First-principles data

Ru (ruthenium) (No. 194), substitutional Al-P pair (both on Ru sites), 96-site supercell, pair separation 2.90 Å, lattice-site separation 2.65 Å, 2 common host neighbors
functional: DFT-r2SCAN
remark: this method missed its lab check on indium's pairs in Cu and Ag; the interaction reaches far, so further shells and periodic images may matter
binding energy (positive if they attract): 0.136 eV

Cu (copper) (No. 225), substitutional Ni-P pair (both on Cu sites), 108-site supercell, pair separation 3.61 Å, lattice-site separation 3.57 Å, 4 common host neighbors
functional: PBEsol on rescaled r²SCAN geometries
remark: the same calculation in r2SCAN missed its lab check on indium's pairs in Cu and Ag; may not be converged with the k-mesh
binding energy (positive if they attract): -0.028 eV